Calculated properties

With DFT-PBE, we obtain for Ge2PbSi [R3m] (remark: doubtful: it includes the strain energy of another functional's geometry) a formation energy of 0.26 eV/atom.
With DFT-PBE, we obtain for Cd2Hg3ZnTe6 [Cm] (remark: doubtful: it includes the strain energy of another functional's geometry) a formation energy of -0.26 eV/atom.
Calculations on Pt3Se4Te2 [C2/m] with DFT (LDA) (remark: doubtful: it includes the strain energy of another functional's geometry) yield a formation energy of -0.36 eV/atom.
With vdW-DF-C09, we obtain for Ni2Pt [Immm] a formation energy of -0.05 eV/atom.